r²SCAN gives RbKAuBr$_{4}$ [Pmmm, no. 47] a mean density of states in a window of roughly ±0.2 eV centred on E$_{F}$ of 0.411 states/eV per atom.
r²SCAN gives La$_{4}$Te$_{3}$ [R$\bar{3}$m, no. 166] a mean density of states in a window of roughly ±0.2 eV centred on E$_{F}$ of 0.934 states/eV per atom.
TM gives Ba$_{2}$SrRuO$_{6}$ [R$\bar{3}$, no. 148] a mean density of states in a window of roughly ±0.2 eV centred on E$_{F}$ of 0.534 states/eV per atom, a spin polarization near the Fermi level of 99.33 % and a maximum atom-resolved spin moment of 1.308 μ_B.
GGA-PBEsol predicts that Ni$_{2}$AuSn [F$\bar{4}$3m, no. 216] has a mean density of states in a window of roughly ±0.2 eV centred on E$_{F}$ of 0.595 states/eV per atom and a ⟨v$_{F}$⟩ of 6.013 10⁵ m/s.
HSEsol gives CuNiPt2 [P-1] a mean density of states in a window of roughly ±0.2 eV centred on E$_{F}$ of 0.312 states/eV per atom, a spin polarization near the Fermi level of -22.03 % and a maximum atom-resolved spin moment of 1.292 μ_B.
OFR2 gives ScSi2 [Cmcm] a mean density of states in a window of roughly ±0.2 eV centred on E$_{F}$ of 0.380 states/eV per atom.
DFT-LDA predicts that tungsten diarsenide [C2/m, no. 12] (+2.4% (001) biaxial strain) has a mean density of states in a window of roughly ±0.2 eV centred on E$_{F}$ of 0.469 states/eV per atom.
GGA-PBEsol gives Pt$_{3}$Se$_{4}$ [R$\bar{3}$m, no. 166] (under 1 GPa) a mean density of states in a window of roughly ±0.2 eV centred on E$_{F}$ of 0.329 states/eV per atom.